the aqueous cleavage of the Si-Ge bond of Si(GeH3)3-GeH3 (a cluster model of SiGe) by OH⁻, 3 further explicit waters, etchant at 1 mol/L, an alternative to the lowest path found, direct path with no adduct
functional: ωB97M-V/SMD//B3LYP-D4
remark: this method missed its lab check; ωB97M-V's barriers for Ge and SiGe are far above those from measured etch rates
free energy of activation ΔG_act (25 °C, max. rise from reactants or any prior minimum): 65.9 kJ/mol

reaction TaO(OH)2-OTaO(OH)2 + CH3COOH (aq, Ta-O cleavage, Ta2O5 cluster model), with 3 extra explicit water molecules and 1 M etchant, route where the new group first attaches to the metal
functional: r2SCAN-D4/SMD//B3LYP-D4
remark: this method missed its lab check; the metal has fewer neighbors than in many solids, so may react far more easily than its film; the metal may hold too few waters; ωB97M-V's barriers on metals are below measured ones; forms with a further bridge, which can be much lower, were left out
free energy of activation ΔG_act (25 °C, max. rise from reactants or any prior minimum): 73.0 kJ/mol
base-10 logarithm of the per-bond Eyring rate in s⁻¹ at 25 °C and an etchant concentration of 1 mol L⁻¹: 0.0

the aqueous cleavage of the Si-Si bond of SiH3-SiH3 (a cluster model of silicon) by HF with HCl, 3 further explicit waters, etchant at 1 mol/L, its parts already together, direct path with no adduct
functional: DLPNO-CCSD(T)/CBS//B3LYP-D4 plus ωB97M-V/SMD solvation
remark: this method missed its lab check
free energy of activation ΔG_act (25 °C, max. rise from reactants or any prior minimum): 118.5 kJ/mol
log10 of the Eyring rate constant per bond (s⁻¹) at 25 °C and 1 M preassociated etchant: -8.0

breaking of the Ge-Sn bond in a cluster model of GeSn, GeF3-SnH3, on reaction with HF2⁻ in the aqueous phase, 3 extra explicit H2O, [etchant] = 1 M, associative pathway
functional: LC-ωPBE-D3(BJ)/SMD//B3LYP-D4
remark: this method missed its lab check; B3LYP-D4 and ωB97M-V disagree, so the saddle may be misplaced
free energy of activation ΔG_act (25 °C, max. rise from reactants or any prior minimum): 134.5 kJ/mol
base-10 logarithm of the per-bond Eyring rate in s⁻¹ at 25 °C and an etchant concentration of 1 mol L⁻¹: -10.8

Si-Si bond cleavage in SiH2(SiH3)-SiH3 (a cluster model of silicon) by NH2O⁻ in aqueous solution, with 3 extra explicit water molecules and 1 M etchant, via an associative route other than the lowest route identified
functional: DLPNO-CCSD(T)/CBS//B3LYP-D4 plus ωB97M-V/SMD solvation
remark: this method missed its lab check
free energy of activation ΔG_act (25 °C, max. rise from reactants or any prior minimum): 81.0 kJ/mol

reaction of the GeO2 model cluster Ge(OH)3-OGe(OH)3 with two molecules of HF in water that breaks the Ge–O bond, associative alternative to the most favorable pathway found, 1 M etchant as a preformed complex, 3 added explicit waters
functional: LC-ωPBE-D3(BJ)/SMD//B3LYP-D4
remark: this method missed its lab check
free energy of activation ΔG_act (25 °C, max. rise from reactants or any prior minimum): 46.9 kJ/mol

strained SiO2 etching by OH⁻(aq) (ring cluster SiF2O(SiH2O)2, Si-O bond broken at SiF2-O), 3 extra explicit H2O, [etchant] = 1 M, associative pathway
functional: r2SCAN-D4/SMD//B3LYP-D4
remark: this method missed its lab check
free energy of activation ΔG_act (25 °C, max. rise from reactants or any prior minimum): 28.6 kJ/mol
base-10 logarithm of the per-bond Eyring rate in s⁻¹ at 25 °C and an etchant concentration of 1 mol L⁻¹: 7.8

aqueous oxidation of the Si-H bond of Si(SiH3)3-H (a cluster model of silicon) by H2O2 with F⁻, stepwise oxidation by 1 molar preassociated etchant with 3 added explicit waters
functional: LC-ωPBE-D3(BJ)/SMD//B3LYP-D4
remark: this method missed its lab check
free energy of activation ΔG_act (25 °C, max. rise from reactants or any prior minimum): 151.9 kJ/mol
log10 of the Eyring rate constant per bond (s⁻¹) at 25 °C and 1 M preassociated etchant: -13.8

aqueous cleavage of the Hf-O bond of Hf(OH)3-OAl(OH)2(H2O) (a cluster model of doped or mixed HfO2) by acid hydrolysis with H3O⁺, 3 more waters included explicitly, 1 mol dm⁻³ etchant, proceeds by hydrolysis
functional: ωB97M-V/SMD//B3LYP-D4
remark: this method missed its lab check; the metal has fewer neighbors than in many solids, so may react far more easily than its film; the metal may hold too few waters; ωB97M-V's barriers on metals are below measured ones; forms with a further bridge, which can be much lower, were left out
free energy of activation ΔG_act (25 °C, max. rise from reactants or any prior minimum): 44.1 kJ/mol
base-10 logarithm of the per-bond Eyring rate in s⁻¹ at 25 °C and an etchant concentration of 1 mol L⁻¹: 5.1

the aqueous cleavage of the Zn-O bond of Zn(OH)(H2O)2-OZn(OH)(H2O)2 (a cluster model of an oxide of In, Ga, Zn or Sn, such as IGZO or ITO) by HF2⁻, 3 further explicit waters, etchant at 1 mol/L, an alternative to the lowest path found, a path on which the metal first binds the new group
functional: LC-ωPBE-D3(BJ)/SMD//B3LYP-D4
remark: this method missed its lab check; the metal has fewer neighbors than in many solids, so may react far more easily than its film; the metal may hold too few waters; ωB97M-V's barriers on metals are below measured ones; forms with a further bridge, which can be much lower, were left out
free energy of activation ΔG_act (25 °C, max. rise from reactants or any prior minimum): 50.1 kJ/mol

Si-Si bond cleavage in Si(SiH3)(OH)F-SiH3 (a cluster model of silicon) by OH⁻ in aqueous solution, 3 extra explicit H2O, [etchant] = 1 M, associative pathway
functional: LC-ωPBE-D3(BJ)/SMD//B3LYP-D4
remark: this method missed its lab check
free energy of activation ΔG_act (25 °C, max. rise from reactants or any prior minimum): 42.9 kJ/mol
base-10 logarithm of the per-bond Eyring rate in s⁻¹ at 25 °C and an etchant concentration of 1 mol L⁻¹: 5.3

the aqueous cleavage of the Hf-N bond of Hf(OH)3-NH2 (a cluster model of the oxidised surface of a nitride of Hf) by OH⁻, 3 further explicit waters, etchant at 1 mol/L, hydrolysis
functional: ωB97M-V/SMD//B3LYP-D4
remark: this method missed its lab check; the metal has fewer neighbors than in many solids, so may react far more easily than its film; the metal may hold too few waters; ωB97M-V's barriers on metals are below measured ones
free energy of activation ΔG_act (25 °C, max. rise from reactants or any prior minimum): 47.0 kJ/mol
base-10 logarithm of the per-bond Eyring rate in s⁻¹ at 25 °C and an etchant concentration of 1 mol L⁻¹: 4.6

wet-chemical oxidation of the Ge-H bond in GeH(GeH3)F-H (cluster model for Ge) with aqueous PAA (peracetic acid), 3 additional H2O treated explicitly, etchant at 1 mol dm⁻³, oxidation in one elementary step as an alternative to the lowest route found
functional: LC-ωPBE-D3(BJ)/SMD//B3LYP-D4
remark: this method missed its lab check; ωB97M-V's barriers for Ge and SiGe are far above those from measured etch rates
free energy of activation ΔG_act (25 °C, max. rise from reactants or any prior minimum): 161.6 kJ/mol

the aqueous oxidation of the Ge-H bond of Ge(GeH3)2F-H (a cluster model of germanium) by H2O2, 3 further explicit waters, etchant at 1 mol/L, multistep oxidation
functional: LC-ωPBE-D3(BJ)/SMD//B3LYP-D4
remark: this method missed its lab check; ωB97M-V's barriers for Ge and SiGe are far above those from measured etch rates
free energy of activation ΔG_act (25 °C, max. rise from reactants or any prior minimum): 164.3 kJ/mol
base-10 logarithm of the per-bond Eyring rate in s⁻¹ at 25 °C and an etchant concentration of 1 mol L⁻¹: -16.0

HCl attack on a Si(GeH3)(OH)2-GeH3 cluster representing SiGe with Si–Ge bond rupture in aqueous medium, 3 extra explicit H2O, [preassociated etchant] = 1 M, direct route, no adduct
functional: LC-ωPBE-D3(BJ)/SMD//B3LYP-D4
remark: this method missed its lab check; ωB97M-V's barriers for Ge and SiGe are far above those from measured etch rates
free energy of activation ΔG_act (25 °C, max. rise from reactants or any prior minimum): 110.2 kJ/mol
log10 of the Eyring rate constant per bond (s⁻¹) at 25 °C and 1 M preassociated etchant: -6.5

B-O bond-breaking step in the etching of borosilicate glass by aqueous HF + H3O⁺ (cluster model B(OH)2-OSi(OH)3), associative route in 1 M pre-associated etchant with 3 extra explicit solvent waters
functional: PBE0-D3(BJ)/SMD//B3LYP-D4
remark: this method missed its lab check
free energy of activation ΔG_act (25 °C, max. rise from reactants or any prior minimum): 46.6 kJ/mol
log10 of the Eyring rate constant per bond (s⁻¹) at 25 °C and 1 M preassociated etchant: 4.6

aqueous-phase Si–O bond scission in the SiO2 cluster model Si(OSiH3)(OH)2-OSiH3 by HF in the presence of acetic acid, associative route in 1 M pre-associated etchant with 3 extra explicit solvent waters
functional: PBE0-D3(BJ)/SMD//B3LYP-D4
remark: this method missed its lab check
free energy of activation ΔG_act (25 °C, max. rise from reactants or any prior minimum): 56.5 kJ/mol
log10 of the Eyring rate constant per bond (s⁻¹) at 25 °C and 1 M preassociated etchant: 2.9

the aqueous oxidation of the Si-Si bond of SiH2-Si on an edge of a ten-atom cage cut from silicon and capped with H, as on a (100) face (a cluster model of silicon) by peracetic acid, 3 further explicit waters, etchant at 1 mol/L, one-step oxidation
functional: LC-ωPBE-D3(BJ)/SMD//B3LYP-D4
remark: this method missed its lab check
free energy of activation ΔG_act (25 °C, max. rise from reactants or any prior minimum): 142.0 kJ/mol
base-10 logarithm of the per-bond Eyring rate in s⁻¹ at 25 °C and an etchant concentration of 1 mol L⁻¹: -12.1

aqueous cleavage of the Si-As bond of Si(OH)3-AsH2 (a cluster model of arsenic-doped silicon) by water, associative route in pure H₂O, 3 explicit waters in addition to the reactants
functional: LC-ωPBE-D3(BJ)/SMD//B3LYP-D4
remark: this method missed its lab check
free energy of activation ΔG_act (25 °C, max. rise from reactants or any prior minimum): 79.3 kJ/mol
per-bond log10 TST rate (rate in s⁻¹) in water alone at T = 25 °C: -1.1

Ge–H bond scission by HF2⁻(aq) in the Ge(GeH3)F2-H cluster model of germanium, 3 extra explicit H2O, [etchant] = 1 M, associative pathway
functional: r2SCAN-D4/SMD//B3LYP-D4
remark: this method missed its lab check; ωB97M-V's barriers for Ge and SiGe are far above those from measured etch rates
free energy of activation ΔG_act (25 °C, max. rise from reactants or any prior minimum): 75.0 kJ/mol
base-10 logarithm of the per-bond Eyring rate in s⁻¹ at 25 °C and an etchant concentration of 1 mol L⁻¹: -0.3

HF attack on a Hf(OH)3-OHf(OH)3 cluster representing HfO2 with Hf–O bond rupture in aqueous medium, with 3 extra explicit water molecules and 1 M etchant, route where the new group first attaches to the metal
functional: PBE0-D3(BJ)/SMD//B3LYP-D4
remark: this method missed its lab check; the metal has fewer neighbors than in many solids, so may react far more easily than its film; the metal may hold too few waters; ωB97M-V's barriers on metals are below measured ones; forms with a further bridge, which can be much lower, were left out
free energy of activation ΔG_act (25 °C, max. rise from reactants or any prior minimum): 49.6 kJ/mol
base-10 logarithm of the per-bond Eyring rate in s⁻¹ at 25 °C and an etchant concentration of 1 mol L⁻¹: 4.1

Si–N bond cleavage by F⁻ in the silicon nitride cluster model Si(OH)3-NH2 in aqueous solution, with 4 extra explicit water molecules and 1 M etchant, via an associative route other than the lowest route identified
functional: r2SCAN-D4/SMD//B3LYP-D4
remark: this method missed its lab check; ωB97M-V's Si-N barriers are far below those from measured etch rates
free energy of activation ΔG_act (25 °C, max. rise from reactants or any prior minimum): 36.7 kJ/mol

the aqueous cleavage of the Si-O bond of SiF3-OSi(OH)F2 (a cluster model of SiO2) by OH⁻, 3 further explicit waters, etchant at 1 mol/L, associative path
functional: r2SCAN-D4/SMD//B3LYP-D4
remark: this method missed its lab check
free energy of activation ΔG_act (25 °C, max. rise from reactants or any prior minimum): 54.0 kJ/mol
base-10 logarithm of the per-bond Eyring rate in s⁻¹ at 25 °C and an etchant concentration of 1 mol L⁻¹: 3.3

the aqueous cleavage of the Si-Si bond of Si(GeH3)(SiH3)(OH)-SiH3 (a cluster model of SiGe) by HF, 3 further explicit waters, etchant at 1 mol/L, associative path
functional: LC-ωPBE-D3(BJ)/SMD//B3LYP-D4
remark: this method missed its lab check
free energy of activation ΔG_act (25 °C, max. rise from reactants or any prior minimum): 107.8 kJ/mol
base-10 logarithm of the per-bond Eyring rate in s⁻¹ at 25 °C and an etchant concentration of 1 mol L⁻¹: -6.1